Computed values

Sc₄TiVPd₆ [C2/m, monoclinic]; optB86b-vdW; N(E) within ~0.4 eV of E_F 0.928 states/eV per atom; degree of spin polarisation around E_F 11.30 %; maximum spin magnetic moment on a single atom 2.318 μB
Ta₅W [P-3m1, trigonal], at 4 GPa; PBEsol; average volume per atom 17.0 Å³/atom
Ba₄Pt₂ZnCuSb₄ [Imm2, orthorhombic], uniaxial [001] strain of -3%; HSE06; calculated bandgap energy 0.00 eV
V2Mo [Fmmm]; HISS; calculated bandgap energy 0.00 eV
ordered Cs₀.₅K₁.₅AuSb [Pm, monoclinic]; r2SCAN (remark: without LO-TO splitting); highest optical phonon frequency at Γ 177 cm⁻¹
TaV₂Mo₅ [I4/mmm, tetragonal], with the lattice vectors of TaNb₂Mo₅; PBEsol; calculated bandgap energy 0.00 eV
Sc4AgAl3 [Pmmm]; TPSS; average volume per atom 19.3 Å³/atom
MgHfO3 [R-3]; PET-OMat-S (machine-learned potential); average volume per atom 11.7 Å³/atom